First-principles data

* GaMe3 adsorbed on a free monolayer of MoSe2, coverage 0.66 per nm², intact: r²SCAN+rVV10 adsorbate charge state from Bader charge analysis (net charge, electron gain negative) -0.04 e, adsorption-induced change in vacuum level, ΔE_vac 0.09 eV
* reaction RuCl2(CO)3* → RuCl2(CO)2* + CO* on Ru/Si-terminated CsCl-type RuSi(110) precovered with 3.1 N(CH3)2 per nm², 0.97 nm² cell: harmonic transition-state theory on rev-vdW-DF2 (remark: this method missed its lab check on clean surfaces' barriers; the surface itself rearranges; the layer rearranges into a higher form than its reference, and a lower one may exist; may be too fast, as any rise to the separated fragments isn't counted; further bonds break past the saddle) log10 of the forward rate constant in s⁻¹ at 200 °C 5.3, log10 of the forward rate constant in s⁻¹ at 300 °C 6.6, log10 of the forward rate constant in s⁻¹ at 400 °C 7.5, decadic logarithm of the reactive sticking coefficient at 300 °C in the absence of blocking by the layer 0.0
* amorphous multicomponent oxide with In, Ga and Zn cations in a mole ratio of 1:3:6, Zn atom (bonded to 4 O; 3.46 Å from the defect) at an O vacancy (charge 0; the missing O was bonded to 1 In, 1 Ga and 2 Zn; nearest metals In at 1.6 Å, Ga at 1.9 Å, Zn at 2.1 Å, Zn at 2.1 Å and Zn at 3.5 Å): DFT-r2SCAN (remark: not checked against measurements; a learned potential made the glass; with the core hole its sign may differ) initial-state Zn 1s core-level shift (CLS) from the mean Zn binding energy in the defect-free film -0.09 eV, initial-state Zn 1s core-level shift (CLS) from the same atom's binding energy in the pristine structure -0.09 eV
* gaseous Cu(nacnac)(NCMe), name: (acetonitrile)(N,N'-dimethyl-2,4-pentanediiminato)copper: PBE0-D3(BJ)//ωB97X-D3(BJ) (remark: not checked against measurements; the ion may have a lower form; the ion is at best metastable; a dipole-bound anion wouldn't show in this basis) electron affinity (adiabatic) -0.16 eV
* uncoated rutile-phase GeO2(110), ordered monolayer of the phosphonic acid C4H11O3P (R-PO(OH)2 → RPO3H* + H*, R = butyl, H* on a surface anion), 3.74 molecules per nm², 2 per cell: r²SCAN+rVV10 on rev-vdW-DF2 geometries (remark: this kind of calculation missed its lab check; sensitive to the slab's thickness; such changes were mostly too negative; a proton has passed between the heads, so the equation gives their average form) ΔWF upon coating (vacuum-level offset, band bending not included) -2.27 eV
* Ge-doped InN (P63mc, 1.39% of In sites substituted, 4.5×10²⁰ cm⁻³), periodic array of neutral dopants, at the undoped r2SCAN lattice, no spin-orbit coupling: TASK on r²SCAN geometries (remark: the same calculation in HSE06 missed its lab check) computed doping-induced band gap change between the host-like band edges -0.028 eV
* Si(110), with one H on each top Si atom, etch step (*Si)(*SiH)2Si• + CH3Cl(g) → (*Si)(*SiH)2SiCl + CH3(g) (the dangling bond taking Cl from CH3Cl), 1.25 nm² cell: transition-state theory on RPBE//r²SCAN+rVV10 (remark: r2SCAN+rVV10 missed its lab check on barriers; semilocal DFT tends to lower or remove radicals' barriers) log10 reaction rate (s⁻¹ per free site, from gas, 1 Torr, 25 °C) -5.7, log10 reaction rate (s⁻¹ per free site, from gas, 1 Torr, 250 °C) -1.9, log10 reaction rate (s⁻¹ per free site, from gas, 1 Torr, 600 °C) 0.4
* a shorted capacitor of wurtzite Zn0.67Mg0.33O (0001) between B-ended ZrB2(0001) electrodes, 8 cation planes thick, ordered alloy with zigzag chains of the rarer cation, AlB2-type ZrB2 strained to fit the film, abrupt single-domain model: LDA on r²SCAN+rVV10 geometries (remark: not checked against measurements; carriers spilled into the film in r2SCAN+rVV10, so barriers and fields reflect a pinned band edge, not the interface) through-thickness electric field in the film (positive along P, negative against it) 10.5 MV/cm
* the reaction cyclo[C(CH2CH3)(SiCl2)CHCHCHCH]* → cyclo[C(CH2CH3)(SiCl)CHCHCHCH]* + Cl* on Co/Si-terminated CoSi2(110): r²SCAN+rVV10//rev-vdW-DF2 (remark: not checked against measurements) energy change of the surface reaction, each species adsorbed on its own 0.02 eV
* the gas-phase dissociation Mg(EtCp)(OH)⁻ → Mg(OH)⁻ + EtCp: ωB97M-V//ωB97X-D3(BJ) (remark: not checked against measurements; the ion is at best metastable) dissociation energy D_0 2.28 eV
* α-quartz silicon dioxide in P3221, No. 154, nearest-neighbor S_O–Ge_Si pair, charge +1, spin 1/2, about C1 symmetry, nucleus: Si with 3 O at 1.58 to 1.59 Å and 1 S at 2.18 Å, 2.18 Å from the atom with the most spin: DFT-HSE06 (remark: the isotropic part lacks core polarization) ²⁹Si Fermi contact term 20.0 MHz, anisotropic ²⁹Si hyperfine constant b (A∥ = a + 2b) 0.49 MHz
* the aqueous oxidation of the Cd-Te bond of Cd(OH)(H2O)2-TeH (a cluster model of CdTe) by H2O2, 3 further explicit waters, etchant at 1 mol/L, multistep oxidation: PBE0-D3(BJ)/SMD//B3LYP-D4 (remark: this method missed its lab check; a structure keeps a stray imaginary mode; includes the metal's uptake of water; the metal may hold too few waters) free energy of the pre-reaction complex with respect to the isolated reactants at 25 °C -7.8 kJ/mol, Gibbs energy of the first transition state relative to the separated reactants (Te-O forms, O-O breaks and H transfer, 25 °C) 63.5 kJ/mol, relative Gibbs free energy of INT1 vs. separated reactants (bond intact, oxidant split, no new non-water group on the metal, 25 °C) -172.6 kJ/mol, G(TS2) − G(separated reactants) for H transfer at 25 °C -176.2 kJ/mol, relative free energy of the second intermediate (reference: separated reactants), bond not yet broken, oxidant already split, no new ligand apart from water on the metal, 25 °C -174.4 kJ/mol, ΔG(TS3, Cd–O formation) vs. separated reactants at 25 °C -157.2 kJ/mol
* a 6-atom Nb cluster on monolayer 1T-HfS2, lowest form found, unreacted with the surface: HSE06+D3(BJ)//r²SCAN+rVV10 (remark: the same calculation in r2SCAN+rVV10 missed its lab check; rests on an intact structure that is metastable against reacting with the surface) energy per atom to break the cluster up completely into isolated adatoms on the surface 0.34 eV, per-atom atomisation energy of the adsorbed cluster into gas-phase atoms, leaving the clean slab 5.01 eV, splitting energy into 4-atom + 2-atom adsorbed clusters 1.19 eV
* α-Ga2O3 (R-3c) doped with Nb on 3.12% of the Ga sites (1.3×10²¹ cm⁻³), periodic array of neutral dopants, at the undoped r2SCAN lattice, no spin-orbit coupling: DFT-r2SCAN (remark: not checked against measurements; one dopant per cell can't show mixed charge states; dopant states pin the Fermi level, so the carrier count is an estimate) no. of mobile electrons per dopant atom 0.12
* orthorhombic TiSi (titanium monosilicide) in Pnma, No. 62, decohesion between adjacent (010) planes, FeB-type structure, axes b < c < a, cut between atomic planes 1.82 Å apart, with Ti and Si outermost on both sides: r²SCAN+rVV10 on r²SCAN geometries (remark: not checked against measurements) relaxed work of separation W_sep in the 1×1 surface cell (both surfaces combined) 4.48 J m-2, sum of the unrelaxed surface energies of the two cleavage faces (γ_1 + γ_2) 4.90 J m-2, critical stress σ_c for rigid cleavage, estimated at the r²SCAN peak-stress opening 34.6 GPa
* Fe segregated to the coincidence interface between Mo(001) and TiN(001), one solute atom per 0.79 nm², matched at 8:9 surface cells, rotated by 45°, TiN strained by -0.7% and -0.7%: DFT-r2SCAN (remark: not checked against measurements; an idealized interface, with no sites tried inside the TiN) minimum segregation energy over all sites, relative to a substitutional site in bulk Mo (negative if bound) -1.53 eV